DFT results

## AuCu4 (space group No. 87)
PET-OMAD-S (machine-learned potential) results
incompressibility: 159 GPa

## HfZrCTe (space group No. 186)
DFT (PBEsol) results
incompressibility: 152 GPa

## Hf2Ta3MoC6 (space group P-3m1)
SevenNet-l3i5 (machine-learned potential) results
incompressibility: 313 GPa

## Cd3ZnSe3Te (space group No. 8)
Stillinger-Weber (force field) results
incompressibility: 55 GPa